Simulation summary

r²SCAN+rVV10 predicts that a C atom (in C8H17N2Ni; bonded to H, N and 2 C; C-N 1.46 Å, C-C 1.52 to 1.53 Å) of the adsorbed product of the step O-H* + Ni(iPr-amd)2 → O-Ni(iPr-amd)* + HiPr-amd (iPr-amd = N,N'-diisopropylacetamidinato) on α-cristobalite SiO2 (101) with silanol number α_OH = 4.9 nm⁻² (single silanols) (surface coverage 0.61 nm⁻²) (remark: the product may have lower forms) has a carbon–hydrogen bond length of 1.10 Å and a vertical distance above the highest heavy atom of the adsorbate-free surface of 2.9 Å.